First-principles data

At the r2SCAN+rVV10 level, a shorted capacitor of wurtzite Al0.67Sc0.33N (0001) between Ru(0001) electrodes (8 cation planes thick, ordered alloy with zigzag chains of the rarer cation, hcp Ru strained to fit the film, abrupt single-domain model, with 1 N added for each outermost cation at its top interface, polarized toward the top interface, at the interface that the polarization points away from) (remark: not checked against measurements) shows an areal density of contacts from the film's Sc to the electrode's Ru of 13.3 per nm², a shortest length of contacts from the film's Sc to the electrode's Ru of 2.69 Å and a mean length of contacts from the film's Sc to the electrode's Ru of 3.12 Å.